DFT results

Within DFT (PBEsol), GaInZn4O7 (P63/mmc, no. 194) (under uniaxial strain of +3% in the [1-100] direction) (remark: without LO-TO splitting) is found to have a top optical phonon of 614 cm⁻¹.
TiZrBa2O6 (Fm-3m, no. 225) was studied in DFT (PBEsol) (remark: without LO-TO splitting), where its top optical phonon equals 779 cm⁻¹.